Calculated properties

AlFe2Ti (Fm-3m, No. 225) / r2SCAN / surface energy of the most stable facet and termination 1.21 J m⁻²
BrHRb2S (P21/m, No. 11) / r2SCAN+rVV10 / bulk elastic modulus 15 GPa